Within r2SCAN meta-GGA, Nb2Ba2O5 (space group P4/mmm) is found to have a heat of formation of -2.85 eV per atom.

Within r2SCAN+U+rVV10, CuF3 (space group R-3c) is found to have a heat of formation of -1.58 eV per atom.

Within r2SCAN meta-GGA, Al3RuCr (space group P3m1) is found to have a heat of formation of -0.30 eV per atom.

PbFe5Y12 (space group Immm) was studied in DFT-LDA, where its heat of formation equals -0.11 eV per atom.

Within r2SCAN+rVV10, Sr3As4O12Cl2 (space group P-3) is found to have a heat of formation of -2.10 eV per atom.

PtCu2Si (space group P2_1/m) was studied in r2SCAN meta-GGA, where its heat of formation equals -0.33 eV per atom.

Within r2SCAN+rVV10, GaHoBr6 (space group P-1) is found to have a heat of formation of -1.50 eV per atom.

Within r2SCAN+U+rVV10, SnHfMg2O6 (space group R3) is found to have a heat of formation of -2.96 eV per atom.

Within r2SCAN meta-GGA, WRuCu2O6 (space group I4/mmm) is found to have a heat of formation of -1.15 eV per atom.

Within r2SCAN meta-GGA, HfCr2GeSe6 (space group Fdd2) is found to have a heat of formation of -0.87 eV per atom.

Within r2SCAN meta-GGA, Cu2Sr2O3 (space group Fdd2) is found to have a heat of formation of -1.95 eV per atom.

WHgI6 (space group P-1) was studied in HSE06+D3, where its heat of formation equals -0.16 eV per atom.